Calculated properties

r²SCAN+U+rVV10 run on VRe2O9 (Cmc21) finished: calculated energy gap = 2.1 eV
r²SCAN run on orthorhombic Mn2FeGa3 (Cmce, No. 64) finished: magnetization M = 0.0 μB/atom
r²SCAN run on tetragonal Sc3AuZn2 (P4/mmm, No. 123) finished: volume-normalised absorption cross-section of a small spherical particle in water over 400–700 nm = 20 μm²/μm³, volume-normalised absorption cross-section of a small spherical particle in water over 700–1350 nm = 8.2 μm²/μm³
r²SCAN+rVV10 run on Bi4MnTe7 (C2/m) finished: maximum sphere-projected spin moment = 4.40 μB
r²SCAN run on orthorhombic LaAg6In6 (Immm, No. 71) finished: density of states at the Fermi energy = 0.26 per eV per atom
r²SCAN+rVV10 run on monoclinic C15H12O2 (P2_1, No. 4) finished: calculated energy gap = 4.1 eV
r²SCAN run on orthorhombic CeZn3 (Pnma, No. 62) finished: shortest Zn–Zn bond length = 2.49 Å, first-neighbor distance r(Ce–Zn) = 3.06 Å
r²SCAN run on orthorhombic MgAg2Ga3 (Pmc2_1, No. 26) finished: ⟨q_Bader⟩(Mg) = 1.56 e, ⟨q_Bader⟩(Ag) = -0.41 e, ⟨q_Bader⟩(Ga) = -0.25 e
r²SCAN run on K2SrZn3F12 (R-3m) finished: volume = 14 Å^3/atom
r²SCAN run on rhombohedral Ba2Pd6GaB (R-3m, No. 166) finished: avg. Bader vol. (Ba) = 24.3 Å^3, avg. Bader vol. (Pd) = 20.5 Å^3, avg. Bader vol. (Ga) = 16.4 Å^3, avg. Bader vol. (B) = 7.3 Å^3
r²SCAN+rVV10 run on monoclinic Tl2ZnBr8 (C2/m, No. 12) finished: electron DOS effective mass = 0.44 m₀, effective conduction band density of states (300 K) = 7.4e+18 cm^-3, energy difference between the first and second conduction bands = 0.44 eV, valence-band hole effective mass = 1.8 m₀, m_h* (DOS) = 3.9 m₀, effective density of states in the valence band at 300 K = 1.9e+20 cm^-3
r²SCAN run on ZnSnF6 (Fm-3m) finished: calculated smallest same-k valence-to-conduction gap with SOC = 4.37 eV
r²SCAN+rVV10 run on C12H18CdN2O6 (C2/c) finished: electron effective mass = 7.60 m₀
r²SCAN run on trigonal Ag7Au3Zn (P3m1, No. 156) finished: avg. Bader vol. (Ag) = 17.4 Å^3, avg. Bader vol. (Au) = 21.0 Å^3, avg. Bader vol. (Zn) = 13.0 Å^3
r²SCAN+rVV10 run on monoclinic Sr2P7Cl (C2/c, No. 15) finished: electron occupation of the 3p subshell per phosphorus atom = 3.6, electron occupation of the 3p subshell per chlorine atom = 5.8, normalized first moment of the occupied Cl 3p projected density of states about the VBM = -3.74 eV
r²SCAN run on orthorhombic NbRu6In5 (Cmmm, No. 65) finished: ΔE_f = -0.1 eV atom⁻¹
r²SCAN run on tetragonal Y2Ni4ZnSn3 (P-4m2, No. 115) finished: mass density = 7.57 g cm⁻³
r²SCAN run on orthorhombic Lu2FeC4 (Ibam, No. 72) (remark: metallic, and in good metals electrons carry most of the heat) finished: bulk/shear modulus ratio = 2.15, longitudinal acoustic velocity = 5.44 km s⁻¹, S-wave velocity V_S = 2.91 km s⁻¹, Debye sound velocity v_D = 3.25 km s⁻¹, characteristic Debye temperature Θ = 423 K, glass limit of κ_lat = 1.2 W/(m·K)
r²SCAN+rVV10 run on tetragonal Rb2TlMg2Br7 (I4/mmm, No. 139) finished: ΔE_f = -1.7 eV atom⁻¹
r²SCAN run on monoclinic K2Ag4Se3 (C2/m, No. 12) finished: ΔE_hull = 0.0 meV atom⁻¹, atomisation energy per atom = 2.94 eV atom⁻¹, mass density = 5.49 g cm⁻³
r²SCAN run on YRh2Ir3 (P6/mmm) finished: Drude plasma frequency = 5.49 eV, rms Fermi velocity ⟨v_F²⟩^(1/2) = 4.32 ×10⁵ m/s, interconnect figure of merit ρλ = 7.67 ×10⁻¹⁶ Ω m², smallest intraband plasma frequency = 5.24 eV, ω_p,max = 5.97 eV, product of resistivity and electron mean free path along the most favourable axis = 6.03 ×10⁻¹⁶ Ω m²
r²SCAN+rVV10 run on triclinic BaAg2SnTe3Se (P1, No. 1) finished: normalized first moment of the occupied Se 4p projected density of states about the VBM = -3.16 eV
r²SCAN+rVV10 run on monoclinic CsCu2Sc3Te6 (C2/m, No. 12) finished: G = 24.2 GPa, modulus of elasticity = 60.1 GPa, Poisson's ratio (μ) = 0.24, mass density = 5.54 g cm⁻³, modulus of hydrostatic compression = 38.7 GPa, universal anisotropy = 0.10
r²SCAN run on RaMg2OsH8 (P42/mmc) finished: hole effective mass in the ab plane = 5.2 m₀, m_h* along c = 1.9 m₀